{"formula": "monoclinic (P21/c) Hf0.5Zr0.5O2 with Mg on 6.25% of the cation sites and Nb on 12.5% of the cation sites", "case": "stress-free, one quasi-random Hf13Zr13Nb4Mg2O64 cell", "xc": "PBEsol", "mean static permittivity (at fixed strain)": 20.8, "lowest principal static permittivity (at fixed strain)": 17.0, "middle principal static permittivity (at fixed strain)": 21.4, "highest principal static permittivity (at fixed strain)": 23.8}
{"formula": "amorphous indium-gallium oxide (1:2 In:Ga)", "case": "In atom (bonded to 5 O at 2.05 to 2.55 Å), pristine structure from quench run 8", "xc": "r2SCAN", "remark": "such values missed their lab check, which had only other elements; a learned potential made the glass", "quadrupole coupling C_Q of ¹¹⁵In [MHz]": -289, "field-gradient asymmetry η": 0.32}
{"formula": "gas-phase reaction NiCl2(C2H4) → NiCl2 + C2H4", "xc": "a collision-limit estimate on CCSD(T)//PBE0-D3(BJ)", "remark": "not checked against measurements; the program warned about an electronic state", "log10 of an upper bound on the high-pressure rate constant in s⁻¹ (200 °C)": 9.7, "log10 of an upper bound on the high-pressure rate constant in s⁻¹ (300 °C)": 10.8, "log10 of an upper bound on the high-pressure rate constant in s⁻¹ (400 °C)": 11.6}
{"formula": "acac-release step BHOC(CH3)(CHC(CH3)(O))* ⟶ acac* + BH* at the Pt(111) surface", "case": "acac: acetylacetonate", "xc": "RPBE//rev-vdW-DF2", "activation barrier from the adsorbed reactant [eV]": 1.02}
{"formula": "cubic intermetallic Mo3Al", "sg": "Pm-3n", "case": "vacancy-assisted Sc migration, substitutional on the Mo site, paired with V_Mo", "xc": "RPBE on r2SCAN geometries", "remark": "the same calculation in r2SCAN missed its lab check; an upper bound", "activation energy of diffusion at a fixed vacancy concentration [eV]": 2.97}
{"formula": "gas-phase dissociation Sn(Me-amd)2⁺ → Sn(Me-amd) + Me-amd⁺ (rearranged)", "case": "Me-amd: N,N'-dimethylacetamidinato", "xc": "ωB97M-V//ωB97X-D3(BJ)", "remark": "not checked against measurements", "dissociation energy at 0 K [eV]": 4.67}
{"formula": "cubic yttrium oxide", "case": "F_O-Zr_Y pair, charge +1, spin 1/2, on the Y site with 6 O at a mean 2.28 Å, about C1 symmetry, nucleus: O with 1 Zr at 2.25 Å and 3 Y at 2.29 to 2.34 Å, 2.25 Å from the atom with the most spin", "xc": "DD-PBE0 on HSE06 geometries", "remark": "the sign means little, as η is near 1", "quadrupole coupling eQVzz/h of ¹⁷O [MHz]": 0.73}
{"formula": "SiH2CH3/iPr-amd-covered CoSi2(111) (Si-terminated, 1.3 iPr-amd/nm²)", "case": "1.49 nm² cell, iPr-amd: N,N'-diisopropylacetamidinate", "xc": "rev-vdW-DF2", "remark": "this method missed its lab check on clean surfaces", "formation energy (against CH4(g), SiH4(g) and H2(g)) [eV]": -0.41}
{"formula": "reaction TiCpCl3* → Ti(cyclo[CCHCHCHCH])Cl3* + H* on Si-terminated C54-TiSi2(111) precovered with 8.8 Si per nm²", "case": "supercell area of 1.36 nm²", "xc": "harmonic transition-state theory on optB88-vdW//rev-vdW-DF2", "remark": "the same calculation in rev-vdW-DF2 missed its lab check on clean surfaces' barriers; the barrier may be far too high, as the top wasn't joined to the reactant; no saddle, as the path falls straight to the products; may be too fast, as any rise to the separated fragments isn't counted", "log10 of the forward rate constant in s⁻¹ (200 °C)": 2.1, "log10 of the forward rate constant in s⁻¹ (300 °C)": 3.9, "log10 of the forward rate constant in s⁻¹ (400 °C)": 5.1, "log10 of the reaction probability per collision from the gas (300 °C)": -7.4}
{"formula": "(100) HfF4 with one additional HfF4 unit", "case": "reaction Hf(NMe2)* + F* + HNMe2(g) → Hf(NMe2)2* + HF(g) at the added Hf atom (originally bonded to 6 F), 1.52 nm² supercell", "xc": "HSE06-D3(BJ)//r2SCAN+rVV10", "remark": "not checked against measurements", "reaction energy of the ligand's uptake [eV]": 1.05}
{"formula": "amorphous In-Ga-Zn oxide (In:Ga:Zn = 10:1:1)", "case": "H atom (of a hydroxyl; nearest O at 0.968 and 2.60 Å; its O has Zn at 2.05 Å (which has 5 O), In at 2.26 Å (6 O), In at 2.27 Å (6 O)) at interstitial H (charge +1; as a hydroxyl; nearest metals Zn at 2.5 Å, In at 2.7 Å, In at 2.8 Å, In at 2.8 Å and In at 3.4 Å)", "xc": "r2SCAN", "remark": "such values missed their lab check, which had only other elements; a learned potential made the glass", "quadrupole coupling C_Q of ²H [MHz]": 0.298, "field-gradient asymmetry η": 0.03}
{"formula": "one H2 molecule on free-standing monolayer 1H-WS2 with a vacancy of one W and three of its S neighbours (cut from the upper face)", "case": "upper-face physisorption minimum", "xc": "HSE06-D3(BJ) on r2SCAN+rVV10 geometries", "remark": "the defect has reconstructed, with an atom moved to another site; the molecule can also react with the sheet", "calculated gap between the filled and empty levels at Γ (in a periodic sheet of 77 atoms) [eV]": 1.38}
{"formula": "gas-phase dissociative ionization e⁻ + SbH2(NHtBu) → SbH2 + NHtBu⁺ (rearranged) + 2 e⁻", "xc": "CCSD(T)//ωB97X-D3(BJ)", "remark": "not checked against measurements", "thermochemical threshold energy at 0 K [eV]": 7.40}
{"formula": "amorphous In-Ga-Zn oxide (In:Ga:Zn = 3:2:1)", "case": "Ga atom (with a share of the trapped electrons; neighbours O at 1.89, 1.91 and 1.91 Å; nearest metal In at 2.68 Å; 1.81 Å from the defect) at an O vacancy holding one H (charge -1; as H on metal; the missing O was bonded to 1 In, 2 Ga and 1 Zn; nearest metals Ga at 1.8 Å, In at 1.9 Å, Ga at 2.3 Å, Zn at 2.3 Å and Ga at 3.5 Å)", "xc": "r2SCAN", "remark": "not checked against measurements; a learned potential made the glass; metals trap two of the electrons, and in HSE06 such forms are almost never as stable as charge +1; without the cell's charged background, about 0.2 eV higher per unit of positive charge; with the core hole its sign may differ", "initial-state Ga 1s binding-energy shift (relative to its element's mean in the defect-free film) [eV]": 0.22, "initial-state Ga 1s binding-energy shift (relative to the same atom without the defect) [eV]": 0.06}
{"formula": "orthorhombic intermetallic Ni5Al3", "sg": "Cmmm", "case": "defect formed when N substituted on the Al site rearranges, started at the Al 4j position, cell setting a < b", "xc": "RPBE + defect scattering theory", "remark": "not checked against measurements; a host atom left its site as it relaxed", "residual resistivity in the dilute limit (averaged over directions) [μΩ cm per at.%]": 47.7}
{"formula": "polar orthorhombic HfO2 (space group 29) with cation-site Y at 12.5% and compensating O vacancies on 3.12% of the O sublattice", "case": "(001) thin film under -2% epitaxial strain, equal biaxial, one Hf28Y4O62 SQS supercell, single-domain, Cartesian 1 along the longest lattice vector of the polar cell, 3 along +P with fluorite as the zero of polarization", "xc": "r2SCAN", "remark": "not checked against measurements", "piezoelectric constant e33 [C/m²]": -0.15, "piezoelectric constant e31 [C/m²]": 0.22, "piezoelectric constant e32 [C/m²]": -1.17, "piezoelectric constant e15 [C/m²]": 0.39, "piezoelectric constant e24 [C/m²]": 0.79}